In₂AlN₂As in Imm2, #44 by MACE-MPA-0 (machine-learned potential) → elastic Debye temperature 324.8 K
L10 TiGa in P4/mmm, #123 by WC → elastic Debye temperature 449.9 K
InGa₂N₃ in P3m1, #156 by LDA → elastic Debye temperature 509.1 K
NbCrCN in P3m1, #156 by PBE → elastic Debye temperature 815.6 K